Cd$_4$Ta$_2$O$_9$ (P2$_1$/c) | r²SCAN | volume 12 Å³/atom
Ba$_2$Gd$_2$O$_5$ (P4mm) | r²SCAN+rVV10 | volume 19 Å³/atom